With DFT (PBEsol), we obtain for the band of the bend of OH bonded to Hf and Si (the lower in wavenumber of 2 such; one mode per cell) at the reacting site before the step Hf-O-H* + AlMe3 → Hf-O-AlMe2* + CH4 (earlier: HfCl4 binds at O-H and loses Cl as HCl, then H2O replaces the grafted group's Cl with OH, releasing HCl (three times)) on α-cristobalite SiO2(101) with 4.9 single silanols per nm² (1.6 nm² cell) (remark: such values missed their lab check in r2SCAN+rVV10; less sure, as it couples to atoms that were held) a harmonic wavenumber of 546 cm-1.
Calculations on the band of the antisymmetric Hf-O stretch of O bonded to two Hf (one mode per cell) at the reacting site after the step O-HfCl3* + H2O → O-HfCl2(OH)* + HCl (earlier: HfCl4 binds at O-H and loses Cl as HCl) on amorphous HfO2 with 6.7 OH per nm² (1.2 nm² cell) with r²SCAN+rVV10 (remark: such values missed their lab check in r2SCAN+rVV10; one small patch, and a learned potential made the glass; the product may have lower forms) yield a harmonic wavenumber of 796 cm-1 and a harmonic wavenumber with D in place of H of 792 cm-1.